First-principles data

PBEsol gives Fe substituting for Ga (site 3 of 8) in Ga8N3P3Sb2 (Cm) (12.5% Fe) a density of states within about 0.4 eV of the Fermi level of 0.268 states/eV per atom, a spin polarisation near the Fermi level of -51.67 %, a net spin moment of the cell of 3.141 μB and a largest spin moment on one atom of 2.661 μB.

r2SCAN gives HfTiPd2Cu2Al2 (P-4m2) a density of states within about 0.4 eV of the Fermi level of 0.416 states/eV per atom.

PBEsol gives a neutral Ir vacancy (site 1 of 2) in HfMnIr2 (Pmmm) (32-atom cell) a density of states within about 0.4 eV of the Fermi level of 0.553 states/eV per atom, a spin polarisation near the Fermi level of -3.92 %, a net spin moment of the cell of 0.524 μB and a largest spin moment on one atom of 3.380 μB.

PBEsol predicts that a neutral Al vacancy in Pd5Au2Al (I4/mmm) (32-atom cell) has a density of states within about 0.4 eV of the Fermi level of 0.789 states/eV per atom.

HSE06 gives substitutional Ba on the Hf site (Ba<sub>Hf</sub>) in Hf<sub>2</sub>Ge (No. 140) (1 out of 16) a density of states within about 0.4 eV of the Fermi level of 0.425 states/eV per atom.

optB88-vdW predicts that neutral interstitial O (O<sub>i</sub>) in BiSr<sub>8</sub>Sb<sub>5</sub> (No. 82) (28-atom simulation cell) has a density of states within about 0.4 eV of the Fermi level of 0.564 states/eV per atom.

HSE03 gives neutral Mo on the Cr site (Mo<sub>Cr</sub>) in CrMo<sub>4</sub> (No. 87) (25-atom simulation cell) a density of states within about 0.4 eV of the Fermi level of 0.522 states/eV per atom.

r2SCAN gives a neutral Rh vacancy (V<sub>Rh</sub>) in ZnRhHfSc (No. 216) (32-atom simulation cell) a density of states within about 0.4 eV of the Fermi level of 0.661 states/eV per atom.

PBEsol gives Ba3Au8Sn3 (P-1) a density of states within about 0.4 eV of the Fermi level of 0.410 states/eV per atom.

PBEsol gives BiBa<sub>3</sub>O (No. 166) a density of states within about 0.4 eV of the Fermi level of 0.507 states/eV per atom.

OFR2 gives Pt<sub>17</sub>NiNb<sub>9</sub> (No. 44) a density of states within about 0.4 eV of the Fermi level of 0.577 states/eV per atom.

MVS gives neutral interstitial H (H<sub>i</sub>) in C15 Fe<sub>2</sub>Yb (24-atom simulation cell) (remark: 4f moments left out) a density of states within about 0.4 eV of the Fermi level of 0.962 states/eV per atom, a spin polarisation near the Fermi level of -66.51 %, a net spin moment of the cell of 35.48 μB and a largest spin moment on one atom of 2.515 μB.

mBEEF predicts that SnCuNiSc (No. 216) has a density of states within about 0.4 eV of the Fermi level of 0.391 states/eV per atom.

HSE06 gives neutral Si on the Co site (Si<sub>Co</sub>) (next to 8 Si) in Co<sub>3</sub>MoSi<sub>5</sub> (No. 119) (36-atom simulation cell) a density of states within about 0.4 eV of the Fermi level of 0.240 states/eV per atom.

r2SCAN gives Hf substituting for La (8-fold site) in La5CuBi3 (P63/mcm) (1 in 20) (remark: doubtful: a missing or small moment may come from starting with too little spin, or none) a density of states within about 0.4 eV of the Fermi level of 0.993 states/eV per atom.

LDA gives HgNaCsF<sub>6</sub> (No. 149) a density of states within about 0.4 eV of the Fermi level of 0.615 states/eV per atom.